Calculated properties

ZnGa2Se4 [P-42m], valence-band holes by HSE06 + spin-orbit coupling => Seebeck coefficient at 900 K (doping 1e+18 per cm³) 729 μV/K, Seebeck coefficient at 900 K (doping 1e+19 per cm³) 531 μV/K, Seebeck coefficient at 900 K (doping 1e+20 per cm³) 337 μV/K, Seebeck coefficient at 900 K (doping 1e+21 per cm³) 165 μV/K